DFT results

[r²SCAN] Zr2Sr3BaS4Te4 (space group Amm2) (remark: doubtful: the cell and its end members may not have kept one structure): mixing enthalpy with respect to I4/mmm Ba2ZrS2Te2 and I4/mmm Sr2ZrS2Te2 = 2.861 meV per atom